Computed values

| Formula | Symmetry | Case | Functional | Remark | Result |
|---|---|---|---|---|---|
| In5GaSe3S3 | #156 | (0001) in-plane biaxial strain of +2.25%, no out-of-plane cell relaxation | B1WC | - | calculated band gap E_g 1.04 eV |
| KNaYScS4 | #10 | - | DFT-r2SCAN | without LO-TO splitting | highest phonon wavenumber at q = 0 (without LO–TO splitting) 307 1/cm |
| Ag6N2O6SeS | #146 | - | DFT-r2SCAN | - | formation enthalpy -0.27 eV atom⁻¹ |
| Ge2N2O | #36 | biaxially strained by +0.8% in the (001) plane | DFT-PBEsol | - | static dielectric constant 7.7 |